1. La3RuGe (Pm): r2SCAN meta-GGA resistivity times mean free path along worst axis 52.5 ×10⁻¹⁶ Ω m², spin polarisation of current 1 %